With HSE, we obtain for a neutral F vacancy (6-fold site) in Cs2KZrOF5 (space group I4mm) (30-atom cell) a calculated largest eigenvalue gap in the neighborhood of the Fermi level of 4.326 eV and a calculated gap between the highest occupied and lowest unoccupied levels of 0.000 eV.

With r²SCAN+rVV10, we obtain for the Au_Zn defect in monoclinic Mg₂IrZn₂ (space group C2/c, no. 15) (sublattice concentration 1/12) an energy of substitution of -0.28 eV.

With GGA-PBEsol, we obtain for orthorhombic Ag₆InSb (space group Pmm2, no. 25) an electronic density of states near the Fermi level (within about 0.4 eV) of 0.276 states/eV per atom.

With r²SCAN, we obtain for a hexagonal BaPtBi(11-20) slab (space group P6₃/mmc, no. 194) (7.0 Å slab) an average nearest-neighbor distance of 2.949 Å, a vertical distance between the film's topmost and bottommost nuclei of 5.031 Å and a shortest interatomic distance of 2.646 Å.

Calculations on hexagonal NiSn (space group P6/mmm, no. 191) with GGA-PBEsol yield a heat of formation of -0.28 eV atom⁻¹. Experiment gives NiSn (phase not stated) a formation enthalpy of -62.7 kJ/mol, or -0.325 eV/atom (298 K).

With HISS, we obtain for a sheet of LiH2N (space group C2/c) (1 layer) a CBM depth below vacuum of 0.98 eV.

With r²SCAN, we obtain for the Ge_Al defect (5-fold site) in orthorhombic Ca₂MgZn₄Al₃ (space group C222, no. 21) (sublattice concentration 1/9) (remark: doubtful: it includes the strain energy of another functional's geometry) an energy of substitution of -0.56 eV.

With optB88-vdW, we obtain for Hf substituting for Ta in YTaGe (space group I4/mmm) (1 in 10) an electronic density of states near the Fermi level (within about 0.4 eV) of 0.902 states/eV per atom.